First-principles data

[r²SCAN+SOC] cubic TiS2 (space group #227), substitutional Ca on the Ti site (CaTi), on 1 of 16 sublattice sites: substitution energy = 1.7 eV
[PBEsol] Ti2Mo2CN3 (space group P3m1), Nb substituting for Ti (next to 3 C and 3 N), 1 in 8: substitution energy = 1.0 eV
[r²SCAN+D3(BJ)] Pt3SSe3Te2 (space group #8), substitutional Br on the Te site (BrTe) (site 2 of 2), on 1 of 12 sublattice sites: substitution energy = 0.4 eV
[rVV10] 2H-TaSe2 (space group #194), substitutional Mg on the Ta site (MgTa), on 1 of 8 sublattice sites (remark: doubtful: the cell may not be fully relaxed): substitution energy = 1.2 eV
[PBEsol] Bi2La3S (space group #164), substitutional Se on the S site (SeS), on 1 of 4 sublattice sites: substitution energy = 0.3 eV
[HSE06] MgHfPt2Bi2 (space group Fdd2), Zr substituting for Hf, 1 in 4 (remark: doubtful: it includes the strain energy of another functional's geometry): substitution energy = -0.3 eV
[HSE06] Ti5Si3 (space group P63/mcm), V substituting for Ti (8-fold site), 1 in 30: substitution energy = -0.2 eV
[r²SCAN+rVV10] NiAs-type AlAs, substitutional O on the As site (OAs), on 1 of 18 sublattice sites: substitution energy = -3.0 eV
[r²SCAN+rVV10] Sn2TiZr2Se10 (space group #156), substitutional Sb on the Sn site (SbSn) (site 1 of 2), on 1 of 6 sublattice sites: substitution energy = 0.9 eV
[MACE-MPA-0+D3(BJ) (machine-learned potential)] scheelite HfGeO4, substitutional Pd on the Hf site (PdHf), on 1 of 8 sublattice sites: substitution energy = 12.4 eV
[LDA] Al2Ga6Se5S3 (space group #156), substitutional P on the S site (PS) (site 2 of 3), on 1 of 9 sublattice sites (remark: doubtful: it includes the strain energy of another functional's geometry): substitution energy = 1.9 eV
[PBEsol] ZnSr4 (space group #139), substitutional Li on the Zn site (LiZn), on 1 of 5 sublattice sites: substitution energy = 0.3 eV
[optB88-vdW] CdHgZn2Te4 (space group Cm), Ga substituting for Hg, 1 in 4 (remark: doubtful: it includes the strain energy of another functional's geometry): substitution energy = 0.0 eV
[SOGGA] ZrNiSi2 (space group Cmcm), Co substituting for Ni, 1 in 8 (remark: doubtful: it includes the strain energy of another functional's geometry): substitution energy = -0.1 eV
[vdW-DF-cx] OsLi4H6 (space group #167), substitutional Ir on the Os site (IrOs), on 1 of 4 sublattice sites (remark: doubtful: it includes the strain energy of another functional's geometry): substitution energy = 0.3 eV
[MS0] CuAl3As2Se2 (space group P-4m2), S substituting for As, 1 in 8 (remark: doubtful: it includes the strain energy of another functional's geometry): substitution energy = 0.7 eV
[PBEsol] wurtzite-kesterite ZnAg2SiS4, substitutional Sb on the S site (SbS) (site 2 of 4), on 1 of 16 sublattice sites: substitution energy = 2.4 eV
[r²SCAN] Rh2PtNi (space group P4/mmm), Li substituting for Ni, 1 in 8: substitution energy = -0.5 eV
[PBEsol] M-type GdTaO4 (space group C2/c), Ru substituting for Ta, 1 in 4: substitution energy = 8.0 eV
[PET-MAD-S 1.6 (machine-learned potential)] MgLa2Zn4In3 (space group C222), Ag substituting for In (4-fold site), 1 in 9: substitution energy = 0.8 eV
[HSE06] BeHgS2 (space group P-4m2), Al substituting for Be, 1 in 8 (remark: doubtful: it includes the strain energy of another functional's geometry): substitution energy = 0.9 eV
[PBEsol] AlHg2AgSe4 (space group #121), substitutional In on the Hg site (InHg), on 1 of 8 sublattice sites: substitution energy = -0.2 eV
[PET-OMat-S+D3(BJ) (machine-learned potential)] pyroxene-type GaBiO3, substitutional Zr on the Bi site (ZrBi), on 1 of 8 sublattice sites: substitution energy = -4.7 eV
[r²SCAN] Co3Ir2 (space group #139), substitutional Fe on the Ir site (FeIr), on 1 of 10 sublattice sites (remark: doubtful: it relaxed to a cell whose proportions differ from the given one's by over 8%): substitution energy = -0.4 eV